Crystal & Symmetry & Functional & Result \\
\hline
InNb4Te4Se4 & R3m & r²SCAN+rVV10 & avg. Bader charge (In) 0.77 e; avg. Bader charge (Nb) 1.33 e; avg. Bader charge (Te) -0.67 e; avg. Bader charge (Se) -0.84 e \\
Mo4N3 & Imm2 & r2SCAN meta-GGA & avg. Bader charge (Mo) 1.07 e; avg. Bader charge (N) -1.42 e \\
La2Ni3RhAs4 & P-4m2 & r2SCAN meta-GGA & avg. Bader charge (La) 1.57 e; avg. Bader charge (Ni) -0.10 e; avg. Bader charge (Rh) -0.49 e; avg. Bader charge (As) -0.59 e \\
YNi2Sn2 & C2/m & r2SCAN meta-GGA & avg. Bader charge (Y) 1.73 e; avg. Bader charge (Ni) -0.69 e; avg. Bader charge (Sn) -0.18 e \\
V3NiRu2 & Cmmm & r2SCAN meta-GGA & avg. Bader charge (V) 1.05 e; avg. Bader charge (Ni) -0.91 e; avg. Bader charge (Ru) -1.12 e \\
Sc2IrPtIn4 & Amm2 & r2SCAN meta-GGA & avg. Bader charge (Sc) 1.59 e; avg. Bader charge (Ir) -1.76 e; avg. Bader charge (Pt) -1.74 e; avg. Bader charge (In) 0.08 e \\
C6H6O6U & Pnnm & r²SCAN+rVV10 & avg. Bader charge (U) 3.11 e; avg. Bader charge (H) 0.10 e; avg. Bader charge (C) 0.52 e; avg. Bader charge (O) -1.14 e \\
VMnAlB2 & Amm2 & r2SCAN meta-GGA & avg. Bader charge (V) 0.91 e; avg. Bader charge (Mn) 0.34 e; avg. Bader charge (Al) 1.25 e; avg. Bader charge (B) -1.25 e \\
Pd4CuIn & C2/m & r2SCAN meta-GGA & avg. Bader charge (Pd) -0.26 e; avg. Bader charge (Cu) 0.22 e; avg. Bader charge (In) 0.81 e \\
Eu2ScNbO7 & Imma & r2SCAN meta-GGA & avg. Bader charge (Eu) 2.09 e; avg. Bader charge (Sc) 2.13 e; avg. Bader charge (Nb) 2.91 e; avg. Bader charge (O) -1.32 e \\
Cs2Mn3Se4 & Ibam & r²SCAN+rVV10 & avg. Bader charge (Cs) 0.79 e; avg. Bader charge (Mn) 1.04 e; avg. Bader charge (Se) -1.18 e \\
NaTlUBr6 & P-31c & r²SCAN+U & avg. Bader charge (Na) 0.88 e; avg. Bader charge (Tl) 0.75 e; avg. Bader charge (U) 2.27 e; avg. Bader charge (Br) -0.65 e \\
NbRhPd2 & P4/mmm & r2SCAN meta-GGA & avg. Bader charge (Nb) 1.49 e; avg. Bader charge (Rh) -0.53 e; avg. Bader charge (Pd) -0.48 e \\
ZnMn2O4 & Fddd & r²SCAN+U & avg. Bader charge (Zn) 1.35 e; avg. Bader charge (Mn) 1.81 e; avg. Bader charge (O) -1.24 e \\
HfGe & Pnma & r2SCAN meta-GGA & avg. Bader charge (Hf) 1.40 e; avg. Bader charge (Ge) -1.40 e \\
TaMo2Te4Se2 & R3m & r²SCAN+rVV10 & avg. Bader charge (Ta) 1.65 e; avg. Bader charge (Mo) 0.67 e; avg. Bader charge (Te) -0.32 e; avg. Bader charge (Se) -0.86 e \\
Sc4MgIn5 & P4/mmm & r2SCAN meta-GGA & avg. Bader charge (Sc) 1.24 e; avg. Bader charge (Mg) 1.49 e; avg. Bader charge (In) -1.29 e \\
Rb4K3O2I3 & Immm & r²SCAN+rVV10 & avg. Bader charge (Rb) 0.78 e; avg. Bader charge (K) 0.79 e; avg. Bader charge (O) -1.52 e; avg. Bader charge (I) -0.82 e \\
CaCuScTe3 & Cmcm & r²SCAN+rVV10 & avg. Bader charge (Ca) 1.49 e; avg. Bader charge (Cu) 0.13 e; avg. Bader charge (Sc) 1.69 e; avg. Bader charge (Te) -1.10 e \\
Ca2Pt2O7 & Fd-3m & r2SCAN meta-GGA & avg. Bader charge (Ca) 1.60 e; avg. Bader charge (Pt) 1.84 e; avg. Bader charge (O) -0.98 e \\
Ca2GeS4 & P21 & r2SCAN meta-GGA & avg. Bader charge (Ca) 1.56 e; avg. Bader charge (Ge) 1.41 e; avg. Bader charge (S) -1.13 e \\
Ni2Pt5Si & Pbam & r2SCAN meta-GGA & avg. Bader charge (Ni) 0.52 e; avg. Bader charge (Pt) -0.50 e; avg. Bader charge (Si) 1.48 e \\
Sr2Pd3Sn2 & C2/m & r2SCAN meta-GGA & avg. Bader charge (Sr) 1.37 e; avg. Bader charge (Pd) -0.79 e; avg. Bader charge (Sn) -0.18 e \\
CaFe2(PO4)2(OH) & Pbam & r²SCAN+U & avg. Bader charge (Ca) 1.67 e; avg. Bader charge (Fe) 1.77 e; avg. Bader charge (H) 0.63 e; avg. Bader charge (P) 3.87 e; avg. Bader charge (O) -1.51 e \\
Hg2ReF6 & Cmmm & r²SCAN+rVV10 & avg. Bader charge (Hg) 0.49 e; avg. Bader charge (Re) 2.90 e; avg. Bader charge (F) -0.65 e \\
Zr6PtGe2 & P-62m & r2SCAN meta-GGA & avg. Bader charge (Zr) 1.07 e; avg. Bader charge (Pt) -2.58 e; avg. Bader charge (Ge) -1.92 e \\
Pt6Cu5Ga & Immm & r2SCAN meta-GGA & avg. Bader charge (Pt) -0.49 e; avg. Bader charge (Cu) 0.40 e; avg. Bader charge (Ga) 0.94 e \\
RuCd2H6 & Fm-3m & r2SCAN meta-GGA & avg. Bader charge (Ru) 0.08 e; avg. Bader charge (Cd) 0.96 e; avg. Bader charge (H) -0.34 e \\
Mg5HgBr12 & C2/m & r²SCAN+rVV10 & avg. Bader charge (Mg) 1.71 e; avg. Bader charge (Hg) 0.76 e; avg. Bader charge (Br) -0.78 e \\
Pd2TaGa & P4/mmm & r2SCAN meta-GGA & avg. Bader charge (Pd) -0.77 e; avg. Bader charge (Ta) 0.99 e; avg. Bader charge (Ga) 0.54 e \\
V2Co2Au & P4/mbm & r2SCAN meta-GGA & avg. Bader charge (V) 1.08 e; avg. Bader charge (Co) -0.69 e; avg. Bader charge (Au) -0.79 e \\
Ba2HgF6 & Immm & r2SCAN meta-GGA & avg. Bader charge (Ba) 1.71 e; avg. Bader charge (Hg) 1.36 e; avg. Bader charge (F) -0.80 e \\